Simulation summary

## orthorhombic FeTaP (Pnma, orthorhombic)
PET-MAD-S 1.6 (machine-learned potential) results
mean atomic volume: 12.5 Å3/atom

## orthorhombic Sn2GeSi3N8 (Imm2, orthorhombic), Ga substituting for Si (4-fold site), sublattice concentration 1/6
DFT (r2SCAN) results
remark: doubtful: it includes the strain energy of another functional's geometry
ΔE_sub: 1.92 eV

## fluorite-type NiSi2, neutral antisite Si on the Ni sublattice, supercell of 24 atoms, under nickel-rich conditions
AM05 results
remark: doubtful: it includes the strain energy of another functional's geometry
E_f: 3.60 eV

## cubic MnKF3, Al substituting for Mn, sublattice concentration 1/8
DFT (r2SCAN) results
remark: doubtful: the moment doesn't fit the electron count, so bands are partly filled on this k-mesh
M_tot per cell: 5.003 μB
maximum local spin moment: 4.564 μB

## TiN(110), 4.5 Å slab
DFT (PBE) results
E_vac − EF: 3.20 eV
experiment: TiN (Fm-3m): work function = 4.5 eV

## trigonal Ga3AsSb2 (P3m1, trigonal), Se substituting for As, sublattice concentration 1/4
DFT (PBE) results
a-axis length: 4.331 Å
unit cell dimension c: 10.50 Å
avg. dopant–NN distance (4 neighbors): 2.670 Å
relative change in volume per atom: 1.685 %

## Ru3Co4 (C2/m)
DFT (LDA) results
minimum distance between any two atoms: 2.428 Å

## TiTaCo6 (P4/mmm), neutral Co vacancy (next to 8 Co and 4 Ti), 32-atom cell
MS2 results
mean density of states in a window of roughly ±0.4 eV centred on EF: 0.713 states/eV per atom

## orthorhombic InPd2Sb (Pmma, orthorhombic)
DFT (PBE) results
mean atomic volume: 19.5 Å3/atom

## Bi3SbTe6, isolated sheet
DFT (PBEsol) results
calculated width of the largest electronic gap close to EF: 0.834 eV
calculated occupied-unoccupied gap: 0.834 eV

## triclinic H2Zn4AsPO10 (P1, triclinic)
DFT (LDA) results
hole eff. mass (directional harmonic avg.): 2.546 m₀
enthalpy of mixing ΔH_mix from the P-1 end members HZn2PO5 and HZn2AsO5: 2.441 meV/atom

## monoclinic Ag2CO3(001), 4.9 Å slab
DFT (PBE) results
remark: doubtful: it includes the strain energy of another functional's geometry
surface energy γ: 0.35 J/m²

## tetragonal VF2(001) (P42/mnm, tetragonal), 6.5 Å slab
PET-OMat-S (machine-learned potential) results
surface energy γ: 0.99 J/m²

## MgO(001), 4.3 Å slab
DFT (PBE) results
surface energy γ: 0.89 J/m²
experiment: surface energy = 1.2 J/m² (rock-salt, (001) face)

## YScAl2N4 (Pmm2)
DFT (PBE) results
electron effective mass: 0.35 m₀

## monoclinic ZnLi2GeO4(010) (C2/m, monoclinic), 7.3 Å slab
HSE06@PBE results
ionization energy: 7.22 eV

## cubic Co4LaTb (F-43m, cubic), neutral antisite La on the Tb sublattice, 24-atom host supercell
DFT (PBEsol) results
mean radial shift ⟨Δr⟩ of the defect's first neighbours (negative if inward): 0.042 Å
maximum host-atom displacement: 0.060 Å

## bcc Sr
revPBE results
Poisson's ratio νH in the Hill approximation: 0.235
experiment: Sr (Fm-3m): Poisson's ratio = 0.284

## Ge2SiC (R3m), Sb substituting for Si, 1 in 7
DFT (LDA) results
mean density of states in a window of roughly ±0.4 eV centred on EF: 0.189 states/eV per atom

## orthorhombic WZrSi4 (F222, orthorhombic)
DFT (PBEsol) results
mean density of states in a window of roughly ±0.4 eV centred on EF: 0.317 states/eV per atom

## rutile MnF2(001) (P42/mnm, tetragonal), 9.9 Å slab
WC results
remark: not the ground state
calculated band gap: 1.18 eV
experiment: bulk MnF2 (rutile, P42/mnm): band gap = 9.0 eV

## 3R-WS2
vdW-DF-cx results
heat of formation: -0.98 eV/atom
experiment: WS2 (hexagonal, P63/mmc): formation enthalpy = -259.4 kJ/mol (298 K)

## hexagonal GaTlSe2 (P-6m2, hexagonal), neutral antisite Tl on the Ga sublattice, 32-atom supercell, referenced to the pure elements
PET-OMAD-S+D3(BJ) (machine-learned potential) results
E_f: 0.70 eV

## orthorhombic HgAg2Sr(001) (Cmcm, orthorhombic), 3.8 Å slab
DFT (r2SCAN) results
E_vac − EF: 4.06 eV

## monoclinic TiSiN2O (Cc, monoclinic)
DFT (PBEsol) results
mean atomic volume: 14.2 Å3/atom

## monoclinic Rh4Ru3 (C2/m, monoclinic)
DFT (PBE) results
mean density of states in a window of roughly ±0.2 eV centred on EF: 1.107 states/eV per atom

## tetragonal Zn5S4Te(100) (I-4m2, tetragonal), 7.7 Å slab
PET-OMat-S (machine-learned potential) results
surface energy γ: 0.31 J/m²

## B2CSe (R3m), sheet, 3 layers
DFT (LDA) results
remark: doubtful
E_vac − E_CBM: 3.80 eV

## C49 ZrSi2, neutral Si vacancy (next to 4 Si and 4 Zr), 30-atom host supercell
DFT (PBEsol) results
mean density of states in a window of roughly ±0.4 eV centred on EF: 0.256 states/eV per atom

## In3GaN4 (P-43m)
DFT (PBE) results
mean atomic volume: 14.9 Å3/atom

## orthorhombic BiLiCl2Br2 (Cmmm, orthorhombic)
MACE-MPA-0+D3(BJ) (machine-learned potential) results
heat of formation: -1.36 eV/atom

## Mo3Se2S4, sheet
DFT (PBE) results
E_vac − E_CBM: 4.10 eV